First-principles data

CaRu2BSi2 in P4/mmm, tetragonal by PET-OMAD-S (machine-learned potential) => bulk modulus 151 GPa